formula  case  theory  remark  result
vacuum-separated ZrO2 (110) slab containing 6 cation planes and constructed from the tetragonal structure (space group P42/nmc)  1 adsorbed HF per face per 26 Å² surface unit cell, indices based on a 3.6 × 3.6 × 5.2 Å unit cell  r2SCAN+rVV10  not checked against measurements; it may have no barrier to the lower form; sensitive to the arrangement of H; only metastable; the k-mesh can miss a band edge  energy from the valence band maximum to the vacuum level (average of both surfaces) 7.73 eV; EA (average of both surfaces) 3.41 eV; theoretical band gap (counting any surface states) 4.32 eV
Pca2_1 Hf0.5Zr0.5O2 (111) slab in vacuum (5 cation layers)  polarization along c, alternating Hf and Zr planes, 1 O per 45 Å² cell on each surface replaced by 2 F each  one-shot HSE06 on r2SCAN+rVV10 orbitals and geometries  not checked against measurements; the k-mesh can miss a band edge  ionization energy at the positive polar face 7.38 eV; ionization energy of the negative polar surface 8.86 eV; electron affinity χ of the positively poled surface 2.81 eV; χ (P⁻ surface) 4.30 eV; theoretical band gap (counting any surface states) 4.57 eV
a free-standing (101) film of 4 cation layers cut from rutile (P42/mnm) TiO2  bare  one-shot HSE06 on r2SCAN+rVV10 orbitals and geometries  this method missed its lab check; the k-mesh can miss a band edge  average bulk-referenced IP of the two surfaces 7.57 eV
substrate-free HfO2 film 6 cation layers thick, cut parallel to the (100) plane of the non-polar Pbcn crystal  1 O replaced with 1 NH per face per 30 Å² surface unit cell, indices based on a 4.9 × 5.7 × 5.2 Å unit cell  HSE06 on r2SCAN+rVV10 geometries  not checked against measurements; sensitive to the arrangement of H; the k-mesh can miss a band edge  energy from the valence band maximum to the vacuum level (average of both surfaces) 6.86 eV; EA (average of both surfaces) 1.67 eV; theoretical band gap (counting any surface states) 5.18 eV
free-standing (11-20) film of 3 cation layers cut from hexagonal (P-3m1) La2O3  indices in the a, b, c = 3.9, 3.9, 6.1 Å setting, adsorbate-free  HSE06 on r2SCAN+rVV10 geometries  not checked against measurements; the k-mesh can miss a band edge  energy from the valence band maximum to the vacuum level (average of both surfaces) 4.86 eV; EA (average of both surfaces) 1.03 eV; theoretical band gap (counting any surface states) 3.83 eV
cubic MgO (100) slab model (rock salt, Fm-3m, 7 cation layers, no substrate)  3×3 cell, bare, doped with 1 Ca for Mg per 79 Å² cell, dopants in the second cation layer  r2SCAN+rVV10  not checked against measurements; the k-mesh can miss a band edge  ionisation potential of the dopant-side surface 5.51 eV; ionization potential on the side away from the dopants 5.47 eV; EA (surface nearest the dopants) 1.24 eV; electron affinity of the far surface 1.20 eV; theoretical band gap (counting any surface states) 4.27 eV
(10-10)-cut slab of B4 (wurtzite, P63mc) ZnO with 6 cationic layers and vacuum on both sides  pristine surfaces, ε_biaxial = +2%  r2SCAN+rVV10  the same calculation in HSE06 missed its lab check; the k-mesh can miss a band edge  average bulk-referenced IP of the two surfaces 6.13 eV